{"compound": "methylated amorphous SiO2 with 2.8 Si-CH3/nm² and 1.4 OH/nm² (model of SiOCH)", "system": "(dimethylamino)dimethyl(3,3,3-trifluoropropyl)silane adsorbed, lateral cell area 1.45 nm², under 10 Pa of gas", "method": "transition-state theory on HSE06-D3(BJ)//r²SCAN+rVV10", "remark": "not checked against measurements; one patch of a glass that a learned potential made; the slab may have a lower form", "log₁₀ of the equilibrium fractional surface coverage of the undissociated molecule at 250 °C, reactions excluded": -6.3}